Computed values

zeolitic SiGeO$_4$ (IZA code STF) under 4 bar at 320 K; PBE-D3(BJ); energy relative to quartz 17.8 kJ/mol per T
CFI-framework SiO$_2$ at 370 K and 1 bar; PBE-D3(BJ); energy relative to quartz 9.08 kJ/mol per T